Computed values

Compound; Symmetry; Case; Method; Remark; Calculated electronic band gap [eV]; lab value
In3NbV2; C2/m; -; HISS; -; 0.00; -
Ba2PtSe; P4/mmm; -; PBEsol+SOC; -; 0.99; -
BrCl5Sr3; Amm2; with the lattice vectors of Ba3BrCl5; DD-RSH-CAM; -; 7.66; -
KAg3ZrSe4; P-43m; +1.6% uniaxial strain along [110], other dimensions held; LAK; -; 1.60; -
pyrite-type O2Sn; Pa-3; -; DFT-PBEsol; -; 0.84; O2Sn (phase not stated): band gap 3.6 eV (bulk, approximate)
L12 Pd3Ti; -; ε_[111] = -1.5%, uniaxial; DFT-PBEsol; -; 0.00; -
Cd2GeO4; I-42m; -; DFT (r2SCAN); -; 1.94; Cd2GeO4 (amorphous): optical gap 3.4 eV
Ba2Cu2CoO2S2; I4/mmm; at 3 GPa; hybrid DFT (HSE06); -; 0.00; -
B2GaP2Sb; P3m1; -; HSEsol; -; 0.82; -
Br6CdRbSb; P312; -; DD-RSH-CAM; -; 4.92; -
Ag2CdSnTe4; I-42m; -; hybrid DFT (HSE06); -; 0.57; -
GdRu2; Fd-3m; -; hybrid DFT (HSE06); not the ground state; 0.00; -
Ga4Sn3GeSe4; Cm; -; HSE06+D3(BJ); -; 0.00; -
Ba2FN; R-3m; under 6 GPa; DD-RSH-CAM; -; 2.32; -
CaNi2Si; P63/mmc; -; r2SCAN-L; -; 0.00; -
K2NiF4-type Ca2SiO4; I4/mmm; -; hybrid DFT (HSE06); -; 6.15; -